Q: What does r²SCAN give for BeMgTe4Zn2 (R3m, no. 160) (-2.4% (10-10) biaxial strain)?
A: The average volume per atom is 28 A^3/atom.

Task: estimate the HSE06 result for Mo3V4Zr (P4/mmm, no. 123).
Answer: density of states within about 0.2 eV of the Fermi energy 0.938 states/eV per atom